Calculated properties

DFT-r2SCAN run on Sr2Zr3O8 [#12] finished: V/N = 15 Å³ per atom
DFT-r2SCAN run on CuInF6 [#148] finished: V/N = 12 Å³ per atom
DFT-r2SCAN run on Ba3CaPdO6 [#167] finished: V/N = 16 Å³ per atom
DFT-r2SCAN run on LiZn(SO4)F [Pnma] finished: V/N = 11 Å³ per atom